r2SCAN meta-GGA run on cubic CdPd2Sc (#225) finished: reflectance at 450 nm = 38 %, reflectance at 550 nm = 36 %, reflectance at 633 nm = 38 %, reflectance at 650 nm = 40 %
r2SCAN+rVV10 run on rhombohedral Sr2SeBr2 (#166) finished: average Bader charge of Sr = 1.55 e, average Bader charge of Se = -1.50 e, average Bader charge of Br = -0.79 e